Compound, Space group, Case, Functional, Density of states within about 0.4 eV of the Fermi level [states/eV per atom]
Mo6Al7 intermetallic, R-3m, -, GGA-PBEsol, 0.563
Nb3WO8, Cmmm, at 3 GPa, r²SCAN, 0.407